wurtzite BeO in No. 186, point defect F_i by DD-RSH-CAM -> distance from the F atom to its nearest neighbour, Be (charge +1) 1.66 Å, distance from the F atom to its nearest neighbour, Be (charge -1) 1.56 Å